Simulation summary

trigonal Zn2Pt in P-3m1 by DFT-LDA => density of states within about 0.2 eV of the Fermi level 0.393 states/eV per atom, mean Fermi velocity 8.155 10⁵ m/s